{"compound": "monoclinic ZrO2", "space_group": "#14", "system": "La–H defect pair (La_Zr–H_i), charge +1, spin 1/2, about C1 symmetry, nucleus: Zr with 7 O at 2.03 to 2.45 Å, 2.06 Å from the atom with the most spin", "method": "DFT-HSE06", "remark": "a lower, rearranged state exists", "quadrupolar coupling constant of ⁹¹Zr [MHz]": 29.5, "EFG asymmetry parameter η": 0.48, "local spin population from Voronoi analysis [electrons]": -0.015, "s contribution to the site's PAW-sphere spin magnetisation [electrons]": -0.003, "site-projected net spin of p character (PAW sphere) [electrons]": -0.001, "atomic d spin population ρd (PAW sphere) [electrons]": -0.011}
{"compound": "HfZrO4", "space_group": "#7", "system": "W–O defect pair (W_Hf–O_i), polar orthorhombic phase, Hf and Zr in alternate (001) planes, charge -1, spin 1/2, about C1 symmetry, nucleus: Zr with 7 O at 2.05 to 2.28 Å, 3.48 Å from the atom with the most spin", "method": "DFT-HSE06", "remark": "not checked against measurements", "quadrupolar coupling constant of ⁹¹Zr [MHz]": -34.7, "EFG asymmetry parameter η": 0.44}